formula	symmetry	system	functional	remark	result
ZnMgSe2	P-4m2, No. 115	boron-for-magnesium substitution (BMg), ordered phase of the alloy	r²SCAN+rVV10 with HSE06 band edges	a charge may not be stable; a further charge may be stable; this method missed its lab check	highest stable charge q 1 e; minimum stable charge state -1 e
GaAlSb2	P-4m2	Mg on Al's site, an ordered alloy	HSE06	not checked against measurements	highest stable charge q 0.00 e; minimum stable charge state -1 e
CdMg3Te4	P-43m, No. 215	interstitial zinc (Zn_{i}), ordered phase of the alloy	HSE06	a lower state may be missing; a further charge may be stable; this method missed its lab check	highest stable charge q 2 e; minimum stable charge state 0.00 e
PZT 50/50 (Pb2ZrTiO6)	R3m	erbium-on-lead substitution, lattice site of multiplicity 3 and Wyckoff letter a, bonded to 9 O, bond lengths averaging 2.77 Å	DD-RSH-CAM	a further charge may be stable; this method missed its lab check	highest stable charge q 1 e; minimum stable charge state 0.00 e
rhombohedral bismuth selenide	R-3m, No. 166	interstitial argon (Ar_{i})	DD-RSH-CAM	the carriers may be the host's own; a charge may not be stable; a lower state may be missing; the guest may have taken a host atom's site; a further charge may be stable; this method missed its lab check	highest stable charge q 2 e
MgZn3Se4	P-43m	W on Zn's site, an ordered alloy	HSE06	-	highest stable charge q 2 e; minimum stable charge state 0.00 e
Al4Sb3As	P-43m, No. 215	interstitial palladium (Pd_{i}), ordered phase of the alloy	HSE06	a lower state may be missing; a charge may not be stable; this method missed its lab check	highest stable charge q 1 e; minimum stable charge state 0.00 e
cubic aluminum phosphide	-	copper-for-aluminum substitution (CuAl)	HSE06	a charge may not be stable; this method missed its lab check	highest stable charge q 1 e
rutile magnesium fluoride	P42/mnm, No. 136	vanadium-for-magnesium substitution	r²SCAN with HSE06 band edges	this method missed its lab check	highest stable charge q 2 e; minimum stable charge state 0.00 e
Si2CN4	Aea2	interstitial Mo	HSE06	a lower state may be missing; this method missed its lab check	highest stable charge q 3 e
galena (lead sulfide)	Fm-3m, No. 225	tin-for-sulfur substitution (SnS)	r²SCAN+rVV10 with HSE06 band edges	a further charge may be stable; this method missed its lab check	highest stable charge q 4 e
2H-molybdenum ditelluride	P63/mmc, No. 194	lithium-for-molybdenum substitution (LiMo)	HSE06	-	highest stable charge q 0.00 e
AlGa3P4	P-43m, No. 215	silver-for-aluminum substitution (AgAl), ordered phase of the alloy	DD-RSH-CAM	a charge may not be stable	highest stable charge q 1 e
Al3InAs4	P-43m, No. 215	lithium-for-indium substitution (LiIn), ordered phase of the alloy	HSE06	-	highest stable charge q 0.00 e; minimum stable charge state -2 e
Al3GaP4	P-43m, No. 215	zirconium-for-aluminum substitution (ZrAl), ordered phase of the alloy	DD-RSH-CAM	a further charge may be stable; this method missed its lab check	highest stable charge q 1 e; minimum stable charge state 0.00 e
Zn4SeS3	P-43m, No. 215	iodine-for-selenium substitution (ISe), ordered phase of the alloy	r²SCAN with HSE06 band edges	this method missed its lab check	highest stable charge q 1 e; minimum stable charge state 0.00 e
rhombohedral barium titanate	-	interstitial cobalt (Co_{i})	DD-RSH-CAM	a lower state may be missing; the carriers may be the host's own; a charge may not be stable; a further charge may be stable; this method missed its lab check	highest stable charge q 5 e
AlInP2	P-4m2, No. 115	chlorine-for-phosphorus substitution (ClP)	HSE06	a further charge may be stable	highest stable charge q 2 e; minimum stable charge state 0.00 e
luzonite AlGa3As4	-	platinum-for-aluminum substitution (PtAl), ordered phase of the alloy	r²SCAN with HSE06 band edges	a charge may not be stable	highest stable charge q 2 e
monoclinic arsenic triselenide	P21/c, No. 14	interstitial manganese (Mn_{i})	DD-RSH-CAM	a lower state may be missing; a further charge may be stable; this method missed its lab check	highest stable charge q 2 e
magnesium aluminate spinel	Fd-3m, No. 227	beryllium-for-magnesium substitution (BeMg)	HSE06	a charge may not be stable; the carriers may be the host's own	highest stable charge q 2 e
Al7BN8	Cm, No. 8	interstitial chromium (Cr_{i}), ordered phase of the alloy	r²SCAN with HSE06 band edges	a lower state may be missing; a further charge may be stable	highest stable charge q 3 e; minimum stable charge state -3 e
ZrSiO4	I41/amd	interstitial Co	DD-RSH-CAM	a lower state may be missing; the carriers may be the host's own; a charge may not be stable; this method missed its lab check	highest stable charge q 4 e
MgZnO2	Pmc21	Cu on Zn's site, an ordered alloy	HSE06	this method missed its lab check	highest stable charge q 1 e; minimum stable charge state -1 e
hexagonal lanthanum oxide	-	aluminum-for-lanthanum substitution (AlLa)	r²SCAN with HSE06 band edges	the carriers may be the host's own; a charge may not be stable; a further charge may be stable	highest stable charge q 2 e
rhombohedral lanthanum aluminate	-	niobium-for-aluminum substitution (NbAl)	r²SCAN with HSE06 band edges	a further charge may be stable	highest stable charge q 2 e; minimum stable charge state -1 e
Cl on an outer S site in free-standing monolayer TiS3	-	-	dielectric-dependent range-separated hybrid r²SCAN	-	highest accessible stable charge state q 1 e; lowest stable charge state -1 e
zinc blende aluminum antimonide	-	selenium-for-antimony substitution (SeSb)	r²SCAN+rVV10 with HSE06 band edges	this method missed its lab check	highest stable charge q 1 e; minimum stable charge state 0.00 e
hafnon (hafnium silicate)	-	interstitial cobalt (Co_{i})	HSE06	a lower state may be missing; this method missed its lab check	highest stable charge q 3 e; minimum stable charge state -3 e
cristobalite-like germanium diselenide	I-42d, No. 122	bismuth-for-germanium substitution (BiGe)	DD-RSH-CAM	this method missed its lab check	highest stable charge q 1 e; minimum stable charge state -1 e
Al2SbAs	P-4m2, No. 115	ruthenium-for-aluminum substitution (RuAl), ordered phase of the alloy	HSE06	-	highest stable charge q 1 e; minimum stable charge state -1 e
Al3InP4	P-43m, No. 215	interstitial lithium (Li_{i}), ordered phase of the alloy	DD-RSH-CAM	a lower state may be missing; this method missed its lab check	highest stable charge q 1 e; minimum stable charge state 0.00 e